DFT results

Calculations on Ba2ZnAl2 in No. 71 with r2SCAN yield a magnitude of the Zn quadrupole coupling constant of 23.1 MHz, a frequency of the uppermost Zn NQR line of 6.34 MHz, a main component Vzz of the EFG tensor at Al of 1.84 ×10²¹ V/m², an Al quadrupolar asymmetry parameter ηQ of 0.43, a magnitude of the Al quadrupole coupling constant of 6.52 MHz and a frequency of the uppermost Al NQR line of 1.89 MHz. With r2SCAN, we obtain for Na6OsO6 in No. 148 a mean Na Bader volume of 8.8 Å^3, a mean Os Bader volume of 10.4 Å^3 and a mean O Bader volume of 16.8 Å^3. With r2SCAN, we obtain for Ca2Pt2Ge in Fdd2 a bare Drude plasma energy of 2.84 eV, a lowest principal unscreened plasma frequency of 1.81 eV, a lowest plasmon energy of 11.59 eV, a Q_LSP (−ε′/ε″) at 633 nm of 0.15, a solar-weighted absorptance of an optically thick sample of 45 % and a visible transmittance T_vis at a film thickness of 10 nm of 33 %. Calculations on MgTiPd2Cu2Al2 in No. 115 with r2SCAN yield an interband ε2 at 3 eV of 17 and an interband ε2 at 5 eV of 9.1.